Calculated properties

| compound | space group | system | functional | theoretical VBM–CBM gap [eV] |
|---|---|---|---|---|
| trigonal PtCu₂ | P3̄m1 | (112̄0) surface plane, thickness t = 5.3 Å | HSE06 hybrid DFT | 0.00 |